## Zr5Bi (Cmmm), (131) surface
r2SCAN results
work function φ: 3.9 eV

## ZrSn2 intermetallic (Fddd), (131) slab
r2SCAN results
work function φ: 4.2 eV

## scandium iridium germanide (Sc3Ir2Ge3) (Cmcm), (041) slab
r2SCAN results
work function φ: 3.7 eV

## Sc5Pd3 intermetallic (P6_3/mcm), (10-12) slab
r2SCAN results
work function φ: 3.4 eV

## thorium tantalum germanide (ThTaGe2) (Pnma), (210) slab
r2SCAN+rVV10 results
work function φ: 3.9 eV

## Ta4NiAl intermetallic (P4/nbm), (310) slab, spin-unpolarized
r2SCAN results
work function φ: 4.3 eV

## ScNi2Al intermetallic (Fm-3m), (210) slab, spin-unpolarized
PBEsol results
work function φ: 3.8 eV

## Tb2AgZn (P4/mmm), (103) surface
r2SCAN+rVV10 results
work function φ: 3.4 eV